DFT results

Task: estimate the r2SCAN+SOC result for the (1 0 0) surface plane of orthorhombic Pt5 Ti1 (Cmmm) (t_film = 9.7 Å).
Answer: γ_surf 2.32 J/m2

Q: What does DFT-PBEsol give for the (11-20) surface plane of hexagonal Au1 Cl2 K1 (P63/mmc) (t_film = 7.4 Å)?
A: The γ_surf is 0.10 J/m2.

Q: What does rev-vdW-DF2 give for the (11-20) surface of CaMg5As4 (P-3m1) (8.6 Å film) (remark: doubtful: it includes the strain energy of another functional's geometry)?
A: The γ_surf is 0.91 J/m2.

Task: estimate the DFT-HSE06 result for the (11-20) surface plane of rhombohedral As5 B1 Ga2 In2 (R3m) (t_film = 4.0 Å).
Answer: E_vac − E_CBM 3.49 eV

Q: What does DFT-PBEsol give for trigonal Cl5 Fr4 I1 K2 (P-3m1)?
A: The B_0 is 14 GPa.

Task: estimate the DFT-HSE06 result for the neutral Sr_Rh defect (site 3 of 3) in tetragonal Ni1 Rh4 Sb3 Sr2 (P-4m2) (cell size N_atoms = 30).
Answer: N(E) within ~0.4 eV of E_F 0.379 states/eV per atom, DOS spin polarization near E_F -18.74 % and max. atomic spin moment m_s 1.021 Bohr magnetons

Q: What does DFT-PBEsol give for monoclinic Cs1 O2 Tl1 (C2/m)?
A: The atomic volume is 18.0 Å3/atom.

Task: estimate the DFT-PBEsol result for orthorhombic Cu2 Ga3 In3 P4 S4 (I222).
Answer: mixing energy relative to CuIn3P2S2 and CuGa3P2S2 in the P-4m2 structure 5.987 meV/atom

Task: estimate the DFT (LDA) result for Zn substituting for Mn in MnGe2 (I4/mcm) (1 in 8) (remark: doubtful: it includes the strain energy of another functional's geometry).
Answer: ΔE_sub 0.96 eV

Task: estimate the vdW-DF-C09 result for the (110) surface of CaYPt2 (P4/mmm) (12.2 Å film) (remark: doubtful: it includes the strain energy of another functional's geometry).
Answer: γ_surf 1.36 J/m2

Task: estimate the r2SCAN+SOC result for the Ag_Au defect in orthorhombic Au1 V5 (Cmmm) (1 out of 4).
Answer: ΔE_sub 1.35 eV

Task: estimate the DFT-HSE06 result for the neutral Sn_Ag defect (site 1 of 2) in hexagonal Ag6 In1 Sn1 (P-6m2) (24-atom cell, μ_i = μ_i(pure element)) (remark: doubtful: it includes the strain energy of another functional's geometry).
Answer: E_form 0.70 eV

Task: estimate the MACE-MPA-0 (machine-learned potential) result for hexagonal Hf1 Ru6 Zn1 (P-6m2).
Answer: formation energy from the elements 0.00 eV per atom

Q: What does optB86b-vdW give for the (0 0 1) surface plane of tetragonal Nb1 Sb1 Ti1 (P4/nmm) (t_film = 17.6 Å)?
A: The N(E) within ~0.2 eV of E_F is 0.879 states/eV per atom.

Task: estimate the DFT-r2SCAN result for the (11-20) surface plane of rhombohedral Be1 S2 Se2 Zn3 (R3m) (t_film = 5.7 Å).
Answer: γ_surf 0.51 J/m2

Task: estimate the DFT-PBEsol result for Hf3Au2CuAl3 (P-62m).
Answer: lowest zone-centre optic mode frequency (negative when imaginary) 93.26 cm-1

Task: estimate the DFT (LDA) result for the (001) surface of Ir2NiO6 (P42/mnm) (13.9 Å film) (remark: doubtful: it includes the strain energy of another functional's geometry).
Answer: γ_surf 3.68 J/m2

Task: estimate the r2SCAN+D3(BJ)-ATM+SOC result for monoclinic Pt2 S1 Te3 (C2/m) (remark: doubtful: it includes the strain energy of another functional's geometry).
Answer: formation energy from the elements -0.38 eV per atom

Task: estimate the EV93 result for the neutral Cu_i defect in tetragonal Ge1 Sn1 (P-4m2) (cell size N_atoms = 32).
Answer: N(E) within ~0.4 eV of E_F 0.128 states/eV per atom

Q: What does GAM give for the (1 0 0) surface plane of tetragonal As1 In5 Sb4 (I-4) (t_film = 15.2 Å)?
A: The ionization energy is 4.22 eV.

Q: What does optB88-vdW give for the neutral Vac_Si defect (next to 2 Ge and 2 Si) in monoclinic C1 Ge2 Si1 (Pm) (24-atom cell, μ_i = μ_i(pure element)) (remark: doubtful: it includes the strain energy of another functional's geometry)?
A: The E_form is 0.90 eV.

Task: estimate the WC result for the (1 0 0) surface plane of orthorhombic Cd3 S1 Se1 Te1 (Imm2) (t_film = 8.7 Å).
Answer: E_vac − E_CBM 4.30 eV

Q: What does WC give for W substituting for Si in CsCl-type RuSi (Pm-3m) (1 in 16)?
A: The N(E) within ~0.4 eV of E_F is 0.412 states/eV per atom.

Q: What does DFT-PBEsol give for hexagonal Al3 Cu1 Ir1 Ni1 Y3 (P-6)?
A: The N(E) within ~0.4 eV of E_F is 0.755 states/eV per atom and the mixing energy relative to Y3IrNi2Al3 and Y3IrCu2Al3 in the P-62m structure is -3.545 meV/atom.